compound & symmetry & theory & result \\
\hline
Ag-Al compound Ag$_{3}$Al$_{5}$ & No. 8 & HSE06 & D(E) averaged from about 0.2 eV below to about 0.2 eV above E$_{F}$ 0.232 states/eV per atom \\
Ta-Rh compound TaRh & No. 123 & BEEF-vdW & D(E) averaged from about 0.2 eV below to about 0.2 eV above E$_{F}$ 0.779 states/eV per atom; mean Fermi speed 6.069 10⁵ m/s; Hill shear modulus 84.41 GPa; VRH-averaged elastic modulus E 225.9 GPa; second-order elastic constant C$_{11}$ 380.7 GPa; second-order elastic constant C$_{12}$ 137.1 GPa \\
ScAsTe & No. 129 & HISS & D(E) averaged from about 0.2 eV below to about 0.2 eV above E$_{F}$ 0.299 states/eV per atom \\
Cr-Al compound Cr$_{3}$Al$_{4}$ & No. 139 & LDA & D(E) averaged from about 0.2 eV below to about 0.2 eV above E$_{F}$ 0.551 states/eV per atom; spin polarization near the Fermi level -10.16 %; maximum spin magnetic moment on a single atom 1.589 Bohr magnetons \\